Computed values

Formula & System & Functional & Change in zero-point energy on adsorption, before reaction [eV] & ZPE(separated products) − ZPE(separated reactants) [eV] \\
\hline
α-cristobalite SiO2(101) with 4.9 single silanols per nm² & reaction O-H* + Cu(hfac)2 → O-Cu(hfac)* + Hhfac (first ligand exchange), 1.63 nm² cell & r²SCAN+rVV10 & 0.01 & 0.01 \\